Calculated properties

H2Zn4AsPO10 (P1) by r2SCAN => excess enthalpy over a mechanical mixture of P-1 HZn2PO5 and P-1 HZn2AsO5 2.228 meV/atom